According to DFT (PBEsol), As1 Ca1 Sn2 (P4/mmm, #123) (remark: without LO-TO splitting) has a highest zone-center phonon frequency of 184 cm⁻¹.

According to DD-r2SCANH, Ag1 Br3 Cl1 Cs1 Cu1 Tl1 (P1, #1) has a calculated band gap of 5.05 eV.